First-principles data

formula  space group  system  method  remark  result
bare Ir(111)  -  ordered monolayer of the carboxylic acid C9H18O2 (R-COOH → RCOO* + ½ H2, R = octyl), 4.49 molecules per nm², 2 per cell  rev-vdW-DF2  not checked against measurements; a thicker slab probably binds a little more strongly  ΔE_rxn per molecule (vs uncoated surface + gas, negative if favourable) -1.35 eV; area-normalized reaction energy with respect to the uncoated substrate and the vapor (negative values favorable) -6.1 eV/nm²
Rh(111) surface, no adsorbates or surface termination groups  -  reaction ZnEt* → Zn* + Et* (further dissociation; following ZnEt2 → ZnEt* + Et*; the grafted Zn is bonded to three Rh of the surface), 0.99 nm² cell  RPBE//r²SCAN+rVV10  not checked against measurements; its electronic state is in doubt; r2SCAN+rVV10's magnetism here may be an artefact  energy of reaction 0.62 eV; E_rxn to the product, at the best site located 0.43 eV
monoclinic zirconium(IV) oxide  -  defect pair of N substituting for O and Nb substituting for Zr, in its lowest form at each charge  DD-r²SCAN  the pair may not be bound; its two charges lie on unlike sites or axes; not checked against measurements  charge-state transition level (−1/−2) referenced to the VBM 5.20 eV; ∂(ε(-1/-2) − E_VBM)/∂P 32 meV/GPa; linear pressure coefficient of E_CBM − ε(-1/-2) -30 meV/GPa
interstitial O near the interface of amorphous Al2O3 on amorphous InGaZn4O7  -  0.7 Å into the amorphous Al2O3 from interface 1, bonded to 1 Al + 3 Zn at charge +1, bonded to 1 Al + 1 Ga + 1 Zn at charge -2  HSE06  one site in one model  total spin moment in charge state -2 0.00 μB; nearest-neighbour distance of the O atom (O–Ga), q = -2 1.779 Å; Q(O) from IAO analysis, charge state -2 -0.97 e
bare (0001)-oriented Ru  -  band of the antisymmetric C-H stretch of CH3 bonded to three Ru (6 modes per cell) at the reacting site after the step AlMe2* → AlMe* + Me* (earlier: AlMe3 monomer dissociates at its bond to Me), 1.0 nm² cell  rev-vdW-DF2  such values missed their lab check in r2SCAN+rVV10; one Me had left the Al atom beforehand, which the equation doesn't show; the product may have lower forms  ω_harm (intensity-weighted mean) 2755 cm^-1
non-crystalline In-Ga oxide of metal composition In:Ga = 1:5  -  O atom (bonded to 2 In and 1 Ga; 3.91 Å from the defect) at an O vacancy (charge 0; the missing O was bonded to 3 Ga; nearest metals Ga at 1.5 Å, Ga at 2.0 Å, Ga at 2.1 Å, In at 3.5 Å and Ga at 3.7 Å)  LAK on r²SCAN geometries  such values missed their lab check; a learned potential made the glass  C_Q(¹⁷O) 3.71 MHz
amorphous mixed oxide of indium, gallium and zinc in the atomic proportions 1:3:6  -  O atom (bonded to 2 Ga and 1 Zn; 2.84 Å from the defect) at an O vacancy (charge +2; the missing O was bonded to 1 Ga and 3 Zn; nearest metals Zn at 2.2 Å, Ga at 2.3 Å, Zn at 2.5 Å, Zn at 2.6 Å and Ga at 3.1 Å)  r2SCAN  not checked against measurements; a learned potential made the glass; includes a lasting rearrangement of the glass; without the cell's charged background, about 0.2 eV higher per unit of positive charge; with the core hole its sign may differ  O 1s BE shift (initial state only) vs. mean O BE of the defect-free film 0.70 eV; initial-state O 1s core-level binding energy shift relative to the same atom in the defect-free structure 0.16 eV
α-cristobalite SiO2(101) with 4.9 single silanols per nm²  -  band of the Si-O stretch of OH bonded to Si (the higher in wavenumber of 2 such; one mode per cell) at the reacting site before the step Al-O-H* + Hf(NMe2)4 → Al-O-Hf(NMe2)3* + HNMe2 (earlier: AlMe3 monomer binds at O-H and loses Me as CH4, then H2O replaces the grafted group's Me with OH, releasing CH4 (twice)), 1.6 nm² cell  PBEsol  such values missed their lab check in r2SCAN+rVV10  harmonic normal-mode frequency 956 cm^-1
WSi2 (tungsten silicide)  I4/mmm, #139  Ge substituting for W  RPBE on r²SCAN geometries  not checked against measurements; may not be converged with the cell's size  Ge impurity formation energy, referenced to bulk Ge and bulk W 5.14 eV
hydroxylated monoclinic HfO2(-111) slab carrying 2.3 bridging and 2.3 terminal OH groups per square nanometer  -  band of the Hf-O stretch of OH bonded to Hf (one mode per cell) at the reacting site before the step O-H* + SiCl4 → O-SiCl3* + HCl, 1.3 nm² cell  PBEsol  not checked against measurements; less sure, as it couples to atoms that were held  IR intensity per cell with the field normal to the surface 22 km/mol
corundum (aluminum(III) oxide)  -  Rh substituting for Al, charge +2, spin 1, about C1 symmetry, nucleus: Al with 6 O at 1.81 to 2.03 Å, 2.88 Å from the atom with the most spin  HSE06  the isotropic part lacks core polarization  ²⁷Al principal hyperfine constant A_ii (smallest in magnitude) 3.32 MHz; intermediate-magnitude principal component of A(²⁷Al) 3.41 MHz; principal ²⁷Al hyperfine coupling of largest magnitude 6.69 MHz
amorphous In-Ga-Zn oxide (In:Ga:Zn = 3:1:1)  -  Zn atom (bonded to 4 O at 1.91 to 2.07 Å), defect-free, quenched sample 8  r²SCAN with semicore states  such values missed their lab check; a learned potential made the glass  QCC C_Q for Zn-67 -24.1 MHz
SiC (carborundum)  P63mc, #186  V_C at the C core of the basal-plane 90° Shockley partial, 4H polytype, Burgers vector 1/3⟨1-100⟩, line along ⟨11-20⟩, glide plane (0001), core structure: glide set, with the single-period reconstruction, one defect per 12.3 Å of line  HSE06 on r²SCAN geometries  the same calculation in r2SCAN missed its lab check in Si; may include the metastable core's own relaxation  dislocation binding energy with the Fermi level at the middle of the band gap, positive if attractive, defect charge +2 in the bulk and 0 at the dislocation core 3.94 eV; dislocation binding energy of the defect with charge +2, positive if attractive 2.10 eV; dislocation binding energy of the defect with charge 0, positive if attractive 4.20 eV
amorphous TeO2 network  -  reaction Te-O + HF → Te-F + H-O of one molecule with one Te-O bond, at one 2.13 Å bond picked as typical, with the attacked Te bonded to 4 O, and the leaving O to 2 Te at an angle of 132° to the bond, in the product  r²SCAN+rVV10  a learned potential made the glass; other bonds change too; the molecule splits at another bond first; the attacked bond doesn't fully break  internuclear distance r between the attacked tellurium and the leaving oxygen 2.60 Å; distance between the attacked Te and the F of the molecule 2.16 Å; distance between the F of the molecule and the transferred H 4.25 Å; internuclear distance r from the migrating H to the leaving-group O 1.02 Å
non-crystalline In-Ga oxide of metal composition In:Ga = 1:2  -  O atom (bonded to 3 Ga; 3.17 Å from the defect) at an O vacancy (charge 0; the missing O was bonded to 3 Ga; nearest metals Ga at 1.5 Å, Ga at 1.6 Å, Ga at 2.6 Å, In at 3.1 Å and Ga at 3.4 Å)  HSE06 on r²SCAN geometries  such values missed their lab check; a learned potential made the glass  C_Q(¹⁷O) 3.87 MHz
a Si dangling bond (backed by two Si and one O) near the interface of SiO2 on Si(001) (model 3)  -  0.7 Å into the Si from interface 2, total charge 0, reaction: Si• + HF → Si-F + H  LC-ωPBE  one path at one site in one model; not checked against measurements  ΔE of reaction, isolated reactants to isolated products 0.18 eV
amorphous mixed oxide of indium, gallium and zinc in the atomic proportions 2:1:3  -  Zn atom (bonded to 4 O; 3.12 Å from the defect) at interstitial H (charge -1; as H on metal; nearest metals Ga at 1.6 Å, Zn at 1.9 Å, Zn at 3.1 Å, In at 3.2 Å and In at 3.3 Å)  HSE06 on r²SCAN geometries  such values missed their lab check; a learned potential made the glass; usually not the lowest form at this charge; includes a lasting rearrangement of the glass  QCC C_Q for Zn-67 20.6 MHz
CH3CH2I* → C2H5* + I* on ethylbenzene-precovered Mo(110) (1.7 molecules/nm²)  -  1.75 nm² cell, PhEt: ethylbenzene  rev-vdW-DF2  this method missed its lab check on clean surfaces' barriers; a structure isn't fully relaxed; the search may have missed a lower arrangement of the layer; the clean surface's cell may differ in width  ΔE_TS relative to the clean surface (gas-phase reference for both) 0.18 eV
Al3Ti (titanium trialuminide)  I4/mmm, #139  atomic site-swapping disorder, D022 structure, long-range order parameter 0.00, where 1 is ordered and 0 random, begun with parallel moments  PBEsol  a cell changed shape, which a film might not allow; relaxed without spin  root-mean-square displacement of atoms from their ideal lattice positions 0.08 Å; maximum principal strain of any cell against the equal-volume ideal crystal, uncertainty up to 2 percentage points 7.6 %
interstitial H near the interface of SiO2 on relaxed Si0.25Ge0.75(001)  -  8.6 Å into the Si0.25Ge0.75 from interface 1, bonded to 1 Ge + 1 Si at charge +1, bonded to 1 Si at charge -1  TASK  one site in one model; a metastable level in HSE06; the same calculation in HSE06 missed its lab check  +1/0 trap level above the Si0.25Ge0.75 valence band edge 0.46 eV; 0/-1 trap level above the Si0.25Ge0.75 valence band edge 0.06 eV
interstitial C beneath the Ni-terminated (100) surface of δ-Ni2Si  -  axes b < a < c, 1.9 C atoms/nm², most stable site 2.15 to 4.3 Å deep  r²SCAN+rVV10 on rescaled rev-vdW-DF2 geometries  the same calculation in rev-vdW-DF2 missed its lab check on pure metals; the clean slab may be magnetic  absorption energy (C referenced to gas-phase CH4 − 2 H2, negative = exothermic) 4.08 eV
elementary step AlHCl* + * → AlCl* + H* on NiAl(100) with Al termination  -  -  RPBE//rev-vdW-DF2  -  reaction barrier measured from the adsorbed reactant 0.34 eV
V_O–2F complex near the interface of a-La2O3 on a-SiO2  -  0.5 Å into the amorphous La2O3 from interface 1  TASK  one site in one model; the same calculation in HSE06 missed its lab check  ε(0/-2) − E_VBM, a-La2O3 3.44 eV
elementary step SiH3CH3* → SiH2CH3* + H* on CoSi2(111) (Si termination) with CH2CHCH2 pre-adsorbed at 6.3 per nm²  -  1.12 nm² cell  optB88-vdW//rev-vdW-DF2  the same calculation in rev-vdW-DF2 missed its lab check on clean surfaces' barriers; the surface itself rearranges; the search may have missed a lower arrangement of the layer; no saddle was found on the path  peak energy of the proposed reaction pathway with respect to the adsorbed reactant 2.13 eV; energy of the highest point on the proposed path relative to the gas-phase reactant 1.67 eV
gas-phase metathesis HfF4 + Al(N(CH3)2)3 → Hf(N(CH3)2)F3 + Al(N(CH3)2)2F  -  -  ωB97X-D3(BJ)  -  d(Hf–N) of the new bond in the first product 2.00 Å; MBO of the newly formed Hf–N bond in product 1 1.08; Hf Hirshfeld charge (first product) 0.93 e; interatomic distance R(Al-F) of the newly created bond in the second product 1.66 Å; Mayer bond index for the Al-F bond formed in the second product 1.05; Al Hirshfeld charge (product 2) 0.64 e
CuInP2S6-type monolayer of CuGaP2Se6 in its polar form  -  the polar form is taken with its dipole pointing up, doped by two symmetric gates, carriers at 300 K, atoms held fixed  PBEsol with spin-orbit coupling  not checked against measurements; rough if the carriers fill a light pocket  Fermi-level offset E_F − E_v at a p-type sheet carrier concentration of 10×10¹³ cm⁻² -174 meV; Fermi-level offset E_F − E_v at a p-type sheet carrier concentration of 3×10¹³ cm⁻² -96 meV; Fermi-level offset E_F − E_v at a p-type sheet carrier concentration of 1×10¹³ cm⁻² -47 meV; Fermi energy minus conduction-band-edge energy for a 2D electron concentration of 1×10¹³ cm⁻² 147 meV; Fermi energy minus conduction-band-edge energy for a 2D electron concentration of 3×10¹³ cm⁻² 345 meV
non-crystalline In-Ga oxide of metal composition In:Ga = 1:1  -  O atom (neighbours Ga at 1.98 Å (which has 5 O), In at 2.03 Å (4 O), In at 2.16 Å (5 O); 2.78 Å from the defect) at an O vacancy (charge +2; the missing O was bonded to 1 In and 2 Ga; nearest metals In at 2.4 Å, Ga at 2.9 Å, In at 3.3 Å, Ga at 3.4 Å and Ga at 3.5 Å)  LAK with a full core hole on r²SCAN geometries  such values missed their lab check; a learned potential made the glass; includes a lasting rearrangement of the glass  E_onset(with defect) − E_onset(without defect) for the same atom's O K-edge absorption -1.22 eV; O K-edge XAS centroid shift vs. the same atom in the defect-free structure -0.19 eV
LiTaO3 (lithium metatantalate)  R3c, #161  LiNbO3-type structure, in biaxial tension in (0001), equal strains in the plane, free along its normal  r2SCAN  not checked against measurements; approximate; only a few wavevectors were tested  ideal strength (true stress, limited by elastic instability) 11.0 GPa; critical biaxial engineering strain ε_c for the first instability 6.2 %
Ge dangling bond backed by Ge_2O, with added NH2, in the interface region of GeO2 on a Ge(001) substrate  -  0.8 Å into the Ge from interface 1  r2SCAN  one site in one model; shallow levels aren't counted; a lower structure may be missing; the passivant also bonds to other atoms; its depth differs with its charge  charge state stable for all Fermi levels in the Ge band gap 0.00 e
2H-WS2 (P63/mmc) substitutionally doped with selenium to 7.7×10²⁰ cm⁻³ (2.08% of the sulfur sites)  -  bulk layered crystal, periodic array of neutral dopants, at the undoped r2SCAN+rVV10 lattice, no spin-orbit coupling  HSE06 on r²SCAN+rVV10 geometries  not checked against measurements  free carriers per dopant in the host bands 0.00; computed band gap of the pristine host 1.576 eV; computed E_g between filled and empty bands (doped supercell, sampled k-points) 1.559 eV
Si-substituted BAs (F-43m, 1.56% Si occupancy on the As site, 5.7×10²⁰ cm⁻³)  -  periodic array of neutral dopants, at the undoped r2SCAN lattice, no spin-orbit coupling  r2SCAN  not checked against measurements  number of mobile holes per impurity atom 1
amorphous InGaZnO4 with a surface OH density of 6.9 nm⁻²  -  reaction O-H* + AlEt3 → O-AlEt2* + C2H6 (first ligand exchange), 1.16 nm² cell  r²SCAN+rVV10  one patch of a glass that a learned potential made  highest occupied level of the slab relative to the vacuum level after the reaction and removal of any gaseous product -5.64 eV; lowest unoccupied orbital energy of the slab on the vacuum scale after the step, once any gaseous product has left -4.50 eV; change in outward dipole moment per cell from the pre-reaction to the post-reaction surface (any gaseous product removed) -0.32 e Å